First-principles data

| Crystal | Space group | Theory | Resistivity × MFP, worst axis [×10⁻¹⁶ Ω m²] |
|---|---|---|---|
| YMg11Ni | C2/m | r2SCAN | 16.2 |